{"compound": "ordered Cs0.2Rb0.8I", "space_group": "#166", "method": "HSE06", "calculated minimum vertical band gap [eV]": 4.792}
{"compound": "intermetallic YPtZnAl2", "space_group": "#107", "system": "(100) slab, 8.2 Å film", "method": "HSE06", "D(E) averaged from about 0.2 eV below to about 0.2 eV above E_F [states/eV per atom]": 0.484}